Crystal, Space group, Functional, Result
Co3Ga, Pm-3m, WC, orbital contribution to the magnetic moment of the most magnetic element 0.097 μB
Mg3Y3Au2Cu, P-62m, r2SCAN meta-GGA, ΔEf -0.59 eV/atom